Calculated properties

| crystal | symmetry | theory | density of states at the Fermi level [per eV per atom] |
|---|---|---|---|
| Pd₂Te₃ | R-3m, #166 | r²SCAN+rVV10 | 0.51 |
| ScZr₄Cu | P4/mmm, #123 | r2SCAN | 0.99 |
| Mg₂HfFeRh₄ | P4/mmm, #123 | r2SCAN | 0.19 |
| Ir₂ZnAl₈ | C2/m, #12 | r2SCAN | 0.22 |
| Mg₃Pd | Pmmn, #59 | r2SCAN | 0.38 |
| La₈Ag₂Zn | C2/m, #12 | r2SCAN | 1.12 |
| BaTiSe3 | Cmc21 | r²SCAN+rVV10 | 0.054 |
| Zr₅PdSb₃ | P6₃/mcm, #193 | r2SCAN | 0.60 |
| NbPt2Se3 | P21/m | r²SCAN+rVV10 | 0.39 |
| Sr2CaNbO6 | P21/c | r2SCAN | 0.38 |
| ScWB₄ | P6/mmm, #191 | r2SCAN | 0.26 |
| ScMo₆S₈ | P1, #1 | r2SCAN | 0.51 |
| Ba3In3Ga | C2/m | r2SCAN | 0.49 |
| Y₃Pt₄Ge₄ | Immm, #71 | r2SCAN | 0.34 |
| Ca₄ScSn₃ | I4/mcm, #140 | r2SCAN | 0.18 |
| Nb₆RuPt | Pm-3, #200 | r2SCAN | 0.57 |